Simulation summary

Compound, Space group, Case, Functional, Remark, Result
B2Ir2LaN, I4/mmm, -, r2SCAN+rVV10+SOC, -, formation energy -1.06 eV/atom
C2O6SrZn, R-3, ε_biax = +1.5% in the (10-10) plane, BEEF-vdW, -, "energy relative to the unstrained cell 1.542 meV/atom; mean in-plane stress, positive in tension 1.567 GPa"
CaAg, Cmcm, -, DFT (LDA), without LO-TO splitting, highest zone-center phonon frequency 201 cm-1
CaFeCoSiP, Imm2, -, DFT-HSE06, -, density of states within about 0.4 eV of the Fermi level 0.244 states/eV per atom; highest zone-centre vibration of the computed cell 421.7 cm⁻¹; energy of mixing from CaCo2SiP and CaFe2SiP in the I4mm structure -34.35 meV/atom